Benchmark for Hf2Si (I4/mcm)

### Density
| source | value | notes |
|---|---|---|
| expt. | 11.7 g/cm³ | C16, X-ray density |
| expt. | 11.685 g/cm³ | X-ray |
| optB86b-vdW | 11.57 g/cm³ | calculated |
| DFT-LDA | 12.01 g/cm³ | calculated |
| DFT (PBEsol) | 11.73 g/cm³ | calculated |
| r2SCAN meta-GGA | 11.5 g/cm³ | calculated |
| r2SCAN+rVV10 | 11.6 g/cm³ | calculated |